Computed values

When an isolated sheet of 2H-WSSe (1 layer) is calculated with PBE+D3(BJ), the m$_h$* (harmonic average over directions) is 0.470 mₑ.
When Ge$_8$SSe$_5$Te$_2$ (space group Pm, monoclinic) is calculated with optB88-vdW, the m$_h$* (harmonic average over directions) is 0.504 mₑ.
When a sheet of epsilon-InSe (space group P-6m2) (2 layers) is calculated with PBE+D3(BJ), the m$_h$* (harmonic average over directions) is 2.341 mₑ.
We ran GGA-PBE on SrCaC₂O₆ (space group Pmc2₁) (remark: doubtful) and found that its m$_h$* (harmonic average over directions) is 4.162 mₑ.
When CdSn2Cl6 (space group P-31m) is calculated with DFT-LDA, the m$_h$* (harmonic average over directions) is 0.603 mₑ, the Hill-averaged shear modulus G$_H$ is 9.16 GPa, the Young's modulus E in the Hill approximation is 25.89 GPa, the c$_{11}$ is 63.62 GPa, the c$_{12}$ is 44.92 GPa and the c$_{13}$ is 47.31 GPa.
We ran GGA-PBEsol on Ba$_2$TiZrO$_6$ (space group P4/mmm, tetragonal) (remark: doubtful) and found that its m$_h$* (harmonic average over directions) is 1.233 mₑ.
When KNaH$_2$S$_2$ (space group Pm, monoclinic) is calculated with mBJ, the m$_h$* (harmonic average over directions) is 1.596 mₑ.
We ran SCAN on Al$_4$AsSb$_3$ (space group R3m, rhombohedral) and found that its m$_h$* (harmonic average over directions) is 0.204 mₑ.
We ran r²SCAN on Sc$_4$AlN$_5$ (space group C2/m, monoclinic) and found that its m$_h$* (harmonic average over directions) is 0.404 mₑ.
When an isolated sheet of orthorhombic germanium monosulfide (3 layers) is calculated with r2SCAN+rVV10 (remark: doubtful), the m$_h$* (harmonic average over directions) is 0.430 mₑ.
When Ga$_2$Al$_2$P$_3$As (space group Cm, monoclinic) is calculated with GGA-PBEsol, the m$_h$* (harmonic average over directions) is 0.209 mₑ.
We ran optB86b-vdW+U on BaPbTiSnO$_6$ (space group Pm, monoclinic) (remark: doubtful) and found that its m$_h$* (harmonic average over directions) is 1.436 mₑ.
When AlInPSb (space group Cm) is calculated with PBE+D3(BJ), the m$_h$* (harmonic average over directions) is 0.124 mₑ.
When In$_2$AlAs$_3$ (space group Pm, monoclinic) is calculated with PBE+D3 (remark: doubtful: the gap is so narrow that the bands may be inverted), the m$_h$* (harmonic average over directions) is 0.060 mₑ.
We ran r²SCAN on a sheet of Hf2ZrS4Te2 (space group C2/m) (2 layers) and found that its m$_h$* (harmonic average over directions) is 0.245 mₑ.
We ran r²SCAN on SnGeSb4Te8 (space group P2/m) (remark: doubtful: the gap is so narrow that the bands may be inverted) and found that its m$_h$* (harmonic average over directions) is 0.037 mₑ.
We ran DFT-LDA on CdCl2 (space group R-3m) (remark: doubtful) and found that its m$_h$* (harmonic average over directions) is 1.238 mₑ.
When Ga2Al2SiO8 (space group C2/m) is calculated with r2SCAN+D4 (remark: doubtful), the m$_h$* (harmonic average over directions) is 4.111 mₑ.
We ran DFT-LDA on an isolated sheet of bismuth telluride (space group R$\bar{3}$m, rhombohedral) (1 layer) and found that its m$_h$* (harmonic average over directions) is 0.507 mₑ.
We ran GGA-PBEsol on ZrTi3O8 (space group I-42m) and found that its m$_h$* (harmonic average over directions) is 1.393 mₑ.
We ran DFT-LDA on Cs$_2$AlGaS$_4$ (space group C2, monoclinic) and found that its m$_h$* (harmonic average over directions) is 1.810 mₑ, its maximum zone-centre phonon frequency ω$_{max}$ of the modelled cell is 475.6 cm⁻¹ and its formation energy referenced to the C2/c phases of CsGaS$_2$ and CsAlS$_2$ is 1.163 meV atom⁻¹.
We ran PBE+D3 on a sheet of InTe (space group R3m) (3 layers) and found that its m$_h$* (harmonic average over directions) is 0.878 mₑ.
We ran GGA-PBEsol on MoW$_3$O$_{12}$ (space group Im$\bar{3}$m, cubic) (remark: doubtful: the gap is so narrow that the bands may be inverted) and found that its m$_h$* (harmonic average over directions) is 1.779 mₑ.
When a sheet of PbZnO2 (space group P4mm) (3 layers) is calculated with DFT-LDA (remark: doubtful: the gap is so narrow that the bands may be inverted), the m$_h$* (harmonic average over directions) is 0.547 mₑ.
We ran r2SCAN+D3(BJ) on Mg$_2$ZnCl$_6$ (space group C2/m, monoclinic) and found that its m$_h$* (harmonic average over directions) is 1.469 mₑ.
When PbSi2N4 (space group R3m) is calculated with GFN1-xTB (tight binding) (remark: doubtful), the m$_h$* (harmonic average over directions) is 2.914 mₑ.
When Ti$_2$SnGeO$_8$ (space group Immm, orthorhombic) is calculated with r²SCAN, the m$_h$* (harmonic average over directions) is 1.629 mₑ, the Hill-averaged shear modulus G$_H$ is 114.4 GPa, the Young's modulus E in the Hill approximation is 293.7 GPa, the maximum zone-centre phonon frequency ω$_{max}$ of the modelled cell is 809.7 cm⁻¹, the isotropic Poisson ratio (VRH) is 0.283 and the longitudinal wave speed c$_L$ in a polycrystal is 8.345 km/s.
When an isolated sheet of tungsten disulfide (space group P6$_3$/mmc, hexagonal) (2 layers) is calculated with GGA-PBEsol, the m$_h$* (harmonic average over directions) is 0.884 mₑ.
We ran WC on SnGeSi$_8$C$_{10}$ (space group P1, triclinic) (remark: doubtful) and found that its m$_h$* (harmonic average over directions) is 0.513 mₑ.
When MgCd$_2$Zn$_3$O$_6$ (space group P31m, trigonal) is calculated with AM05, the m$_h$* (harmonic average over directions) is 0.450 mₑ and the formation energy referenced to the P3m1 phases of CdZnO$_2$ and MgZnO$_2$ is -6.916 meV atom⁻¹.
We ran PBE+D3(BJ) on an isolated sheet of gallium(II) sulfide (space group P$\bar{6}$m2, hexagonal) (1 layer) and found that its m$_h$* (harmonic average over directions) is 3.594 mₑ.
When KO$_3$Br (space group R3m, rhombohedral) is calculated with r2SCAN+D3(BJ)-ATM, the m$_h$* (harmonic average over directions) is 1.389 mₑ.